DFT results

Compound; Space group; System; Theory; Remark; Result
LaZr8(001) slab; I4/mmm, No. 139; slab thickness = 6.8 Å; TASK; -; density of states N(E) averaged over approximately EF ± 0.2 eV 1.328 states/eV per atom
Ta2Ni3Zn(10-10) slab; P63/mmc, No. 194; slab thickness = 4.2 Å; HSEsol; -; density of states N(E) averaged over approximately EF ± 0.2 eV 0.553 states/eV per atom
MoAl(100) slab; P4/nmm, No. 129; slab thickness = 4.8 Å; r²SCAN; -; density of states N(E) averaged over approximately EF ± 0.2 eV 0.789 states/eV per atom
MnB; Cmcm, No. 63; -; HSE; -; "density of states N(E) averaged over approximately EF ± 0.2 eV 0.254 states/eV per atom; near-EF spin polarization -11.67 %; maximum site-projected spin moment 2.879 Bohr magnetons"
Ta5Ru3(110) slab; P4/mmm, No. 123; slab thickness = 11.2 Å; r2SCAN+SOC; -; density of states N(E) averaged over approximately EF ± 0.2 eV 0.739 states/eV per atom
Ca2ZnGa6(110) slab; C2/m, No. 12; slab thickness = 10.1 Å; GGA-PBEsol; -; density of states N(E) averaged over approximately EF ± 0.2 eV 0.390 states/eV per atom
Ti7Ni6(10-11) slab; R-3m, No. 166; slab thickness = 12.3 Å; GGA-PBEsol; -; density of states N(E) averaged over approximately EF ± 0.2 eV 1.376 states/eV per atom
LaIrZn(010) slab; Pnma, No. 62; slab thickness = 8.3 Å; HSE; -; density of states N(E) averaged over approximately EF ± 0.2 eV 0.309 states/eV per atom
bcc V(111) slab; -; slab thickness = 12.0 Å; HSE; -; density of states N(E) averaged over approximately EF ± 0.2 eV 1.080 states/eV per atom
BaRhTeO6; -; slab cut parallel to the (11-20) plane, ~8 Å thick, indexed on the ordered crystal's axes, outermost O replaced by S; HSE; -; "density of states N(E) averaged over approximately EF ± 0.2 eV 0.200 states/eV per atom; near-EF spin polarization 100 %; maximum site-projected spin moment 0.264 Bohr magnetons"
Ir2Si(100) slab; Pnma, No. 62; slab thickness = 5.3 Å; HSE; doubtful; density of states N(E) averaged over approximately EF ± 0.2 eV 0.457 states/eV per atom
Hf2Zr3N4; P-3m1, No. 164; -; DFT-LDA; -; density of states N(E) averaged over approximately EF ± 0.2 eV 0.515 states/eV per atom
LaAuGe(11-20) slab; P-6m2, No. 187; slab thickness = 11.0 Å; HSE; -; density of states N(E) averaged over approximately EF ± 0.2 eV 0.427 states/eV per atom
Sr4RhAg; -; (010) film, about 14 Å thick (on the ordered crystal's own axes), with La for the outermost Sr; HSEsol; -; density of states N(E) averaged over approximately EF ± 0.2 eV 0.712 states/eV per atom
GdP(110) slab; Fm-3m, No. 225; slab thickness = 10.0 Å; PBEsol+SOC; -; "density of states N(E) averaged over approximately EF ± 0.2 eV 0.319 states/eV per atom; maximum site-projected spin moment 6.777 Bohr magnetons; maximum magnitude of the site-projected orbital moment 0.065 Bohr magnetons"
Sc4Te4Se; C2/m; (110) surface, 3.8 Å film; r²SCAN; -; density of states N(E) averaged over approximately EF ± 0.2 eV 0.549 states/eV per atom
Sc5GeTe5(100) slab; C2/m, No. 12; slab thickness = 18.1 Å; HISS; -; density of states N(E) averaged over approximately EF ± 0.2 eV 0.310 states/eV per atom
Ru3Rh3Co; R3m, No. 160; -; GGA-PBEsol; -; "density of states N(E) averaged over approximately EF ± 0.2 eV 1.177 states/eV per atom; near-EF spin polarization -6.78 %; maximum site-projected spin moment 1.756 Bohr magnetons"
alpha-MoB2(11-20) slab; -; slab thickness = 7.5 Å; GGA-PBEsol; -; density of states N(E) averaged over approximately EF ± 0.2 eV 0.653 states/eV per atom
Sc2Ge(001) slab; P4/nmm, No. 129; slab thickness = 14.8 Å; r2SCAN+rVV10; -; density of states N(E) averaged over approximately EF ± 0.2 eV 0.521 states/eV per atom
ZrPd2Au(100) slab; I4/mmm, No. 139; slab thickness = 8.1 Å; r2SCAN+SOC; -; density of states N(E) averaged over approximately EF ± 0.2 eV 0.794 states/eV per atom
La3PAs2; Immm, No. 71; -; GGA-PBEsol; -; "density of states N(E) averaged over approximately EF ± 0.2 eV 0.118 states/eV per atom; GH 43.89 GPa; Hill-averaged Young's modulus 109.5 GPa; ν (Hill average) 0.248; polycrystalline longitudinal elastic wave velocity vl 4.717 km s⁻¹; aggregate shear-wave velocity VS 2.732 km s⁻¹"
Sc2C(11-20) slab; R-3m, No. 166; slab thickness = 13.2 Å; HISS; -; density of states N(E) averaged over approximately EF ± 0.2 eV 0.376 states/eV per atom
Ca3CuN2O(110) slab; P4/mmm, No. 123; slab thickness = 9.8 Å; HISS; -; density of states N(E) averaged over approximately EF ± 0.2 eV 0.348 states/eV per atom
Ba2IrO3(010) slab; Immm, No. 71; slab thickness = 8.0 Å; DFT-LDA; -; density of states N(E) averaged over approximately EF ± 0.2 eV 0.463 states/eV per atom
SrScPt2Zn; I-4m2, No. 119; -; GGA-PBEsol; -; "density of states N(E) averaged over approximately EF ± 0.2 eV 0.493 states/eV per atom; GH 30.45 GPa; Hill-averaged Young's modulus 82.44 GPa; c11 114.6 GPa; c12 73.52 GPa; c13 81.73 GPa"
TaW3N4; P-6m2, No. 187; -; GGA-PBEsol; -; "density of states N(E) averaged over approximately EF ± 0.2 eV 0.417 states/eV per atom; GH 187.5 GPa; Hill-averaged Young's modulus 485.3 GPa; c11 665.9 GPa; c12 213.6 GPa; c13 260.0 GPa"
MnAsSe4; C2/m, No. 12; 2D sheet, 1-layer; rVV10; -; "density of states N(E) averaged over approximately EF ± 0.2 eV 0.354 states/eV per atom; near-EF spin polarization 13.94 %; maximum site-projected spin moment 2.730 Bohr magnetons"
GaAl3N3Sb; P3m1; sheet, 1 layer; rVV10; doubtful; density of states N(E) averaged over approximately EF ± 0.2 eV 0.218 states/eV per atom
Ta4N5(100) slab; I4/m, No. 87; slab thickness = 13.6 Å; HSE; -; density of states N(E) averaged over approximately EF ± 0.2 eV 0.210 states/eV per atom
Sc3ZnGa3Ge2(10-10) slab; P-62m, No. 189; slab thickness = 17.6 Å; r2SCAN+D3(BJ); -; density of states N(E) averaged over approximately EF ± 0.2 eV 0.411 states/eV per atom
CoPtCuAl5; -; slab cut parallel to the (110) plane, approximately 8 Å thick; MS-PBEl; -; "density of states N(E) averaged over approximately EF ± 0.2 eV 0.368 states/eV per atom; near-EF spin polarization -1.91 %; maximum site-projected spin moment 0.888 Bohr magnetons"